{"formula": "trigonal ordered Zr₀.₇₅Ti₀.₂₅As", "sg": "P3m1, #156", "case": "neutral Zr vacancy (V_Zr) (site 3 of 3), calculated in a cell of 32 atoms", "xc": "DFT (LDA)", "density of states within about 0.4 eV of the Fermi level [states/eV per atom]": 0.458}
{"formula": "hexagonal Ca₅Ir₃O₁₂", "sg": "P-62m, #189", "case": "In-for-Ir substitution (In_Ir), site fraction 1/6", "xc": "vdW-DF-cx", "density of states within about 0.4 eV of the Fermi level [states/eV per atom]": 0.578}
{"formula": "tetragonal Y₄N₃", "sg": "I4/mmm, #139", "case": "(100) surface plane, thickness t = 4.9 Å", "xc": "HSEsol", "computed band gap [eV]": 0.00}
{"formula": "monoclinic CdGa₂SnO₆", "sg": "C2/c, #15", "case": "In-for-Sn substitution (In_Sn), site fraction 1/4", "xc": "DFT (r2SCAN)", "substitution energy [eV]": 2.21}